At the r²SCAN ΔSCF level, C replacing B in hexagonal boron nitride (at the measured lattice, charge -1, atom: B with 3 N at 1.43 to 1.46 Å, 2.5 Å from the defect) (remark: such values missed their lab check, which had only other elements) shows a core-level B 1s binding-energy shift (relative to the perfect crystal) of -1.78 eV, an initial-state part of the B 1s shift (relative to the perfect crystal) of -1.12 eV and a final-state (screening) part of the B 1s shift (relative to the perfect crystal) of -0.66 eV.